crystal, symmetry, theory, density [g/cm³], energy above competing phases [meV/atom], cohesive energy [eV/atom]
K₃SrF₅, Cmc2₁, r2SCAN+rVV10, 3.31, 19, 4.40